DFT results

## elementary step NH3* → NH2* + H* on C-covered Mo(321) with 9.0 preadsorbed C atoms per nm², surface cell area 1.11 nm²
harmonic transition-state theory on rev-vdW-DF2 results
remark: this method missed its lab check on clean surfaces' barriers; the surface itself rearranges; the search may have missed a lower arrangement of the layer; may include a further rebuilding of the surface
log10 k_f(200 °C) in s⁻¹: 4.1
log10 k_f(300 °C) in s⁻¹: 5.5
log10 k_f(400 °C) in s⁻¹: 6.5

## B–F bond cleavage in adsorbed BF on Rh(111), leaving B* and F*
harmonic transition-state theory on RPBE//rev-vdW-DF2 results
log10 k_f(200 °C) in s⁻¹: -15.5
log10 k_f(300 °C) in s⁻¹: -10.5
log10 k_f(400 °C) in s⁻¹: -7.1
log10 of the backward rate constant in site⁻¹ s⁻¹ at 300 °C and unit coverages: 8.6

## reaction Ru(tmm)(CO)3* + O* → Ru(tmm)(CO)2* + CO2* on Ru(0001) precovered with 5.0 O per nm², 1.59 nm² cell, tmm: trimethylenemethane
harmonic transition-state theory on RPBE//rev-vdW-DF2 results
remark: may be too fast, as any rise to the separated fragments isn't counted
log10(k_f/s⁻¹) at 200 °C, per site at unit coverages: -1.6
log10(k_f/s⁻¹) at 300 °C, per site at unit coverages: 0.9
log10(k_f/s⁻¹) at 400 °C, per site at unit coverages: 2.7

## the reaction CHCHCHCHC(C)O* → CCHCHCHC(C)O* + H* on Ir(211)
harmonic transition-state theory on optB88-vdW//rev-vdW-DF2 results
remark: the same calculation in rev-vdW-DF2 missed its lab check on barriers
log10 k_f(200 °C) in s⁻¹: 4.6
log10 k_f(300 °C) in s⁻¹: 6.0
log10 k_f(400 °C) in s⁻¹: 7.0
log10 of the backward rate constant in site⁻¹ s⁻¹ at 300 °C and unit coverages: 4.5